VMoWNbO8 (space group Pmmm) by MS2 (remark: doubtful: it includes the strain energy of another functional's geometry) → E_form -2.2 eV/atom
α-Na₂MgPb by TPSS (remark: doubtful: it includes the strain energy of another functional's geometry) → E_form -0.1 eV/atom
CsSrCl₃ (space group P1) by PBE → E_form -2.3 eV/atom
ZnNi2O4 (space group Fd-3m) by PBE (remark: doubtful: it includes the strain energy of another functional's geometry) → E_form -1.0 eV/atom
InGaAlN₃ (space group P2₁) by PBE (remark: doubtful: it includes the strain energy of another functional's geometry) → E_form -0.5 eV/atom
ZrSnSe₄ (space group P2/m), 2D sheet, 1 layer by optB88-vdW (remark: doubtful: it includes the strain energy of another functional's geometry) → E_form -0.7 eV/atom
ZrSn₃S₈ (space group P3̄m1) by r²SCAN+D3(BJ) → E_form -0.8 eV/atom
Mg₂ZnO₃ (space group C2/m) by PBEsol+D3 (remark: doubtful: it includes the strain energy of another functional's geometry) → E_form -2.4 eV/atom
Ba2SrSn3O9 (space group P-3m1) by r2SCAN (remark: doubtful: it includes the strain energy of another functional's geometry) → E_form -2.5 eV/atom
Si2CGe (space group Pmn21) by LDA (remark: doubtful: it includes the strain energy of another functional's geometry) → E_form 0.2 eV/atom
La₂Zn₆PbSi₃ (space group P6̄m2) by PBEsol → E_form -0.1 eV/atom
TiGeSi (space group C2/c) by PBEsol → E_form -0.6 eV/atom
Na₂Sr₆BiSbO₁₂ (space group R3̄) by PBE+D4 → E_form -2.3 eV/atom
ZrScAg3Hg3 (space group Pm) by LDA (remark: doubtful: it includes the strain energy of another functional's geometry) → E_form -0.2 eV/atom
Ca6SnGeO2 (space group P4/mmm) by PBEsol → E_form -1.7 eV/atom
Mg3ZnSi2O8 (space group P-3m1) by MACE-MPA-0+D3(BJ) (machine-learned potential) → E_form -2.8 eV/atom